With r²SCAN, we obtain for monoclinic Ca2PbWO6 (C2/m, no. 12) (remark: doubtful: the cell and its end members may not have kept one structure) a Ca3WO6–Pb3WO6 mixing energy (C2/m endmembers as reference) of 62.91 meV/atom.
Calculations on monoclinic ordered Sb2Te0.5Se2.5 (Cm, no. 8) with rVV10 yield a frequency of the lowest Γ-point optical mode (negative values denote imaginary frequencies) of 38.48 cm-1.
Calculations on α-AgGaO2 (R-3m) (+3% uniaxial strain along [1-100], other dimensions held) with r²SCAN yield a calculated minimum direct band gap of 2.180 eV. As measured, unstrained AgGaO2 (β, cristobalite structure, Pna21) has a band gap of 2.18 eV.
Calculations on triclinic Ba2CaB2Se4S2 (P-1, no. 2) with PBEsol yield a direction-averaged hole mass mh (harmonic mean) of 0.580 m_e, an arithmetic mean of the Voigt and Reuss shear moduli of 15.18 GPa, an aggregate Young's modulus Y (VRH) of 40.31 GPa, a highest Γ-point phonon frequency of the simulation cell of 825.5 cm-1, a Ba2CaB2S6–Ba2CaB2Se6 mixing energy (C2/m endmembers as reference) of 0.650 meV/atom and an isotropic Poisson ratio (VRH) of 0.328.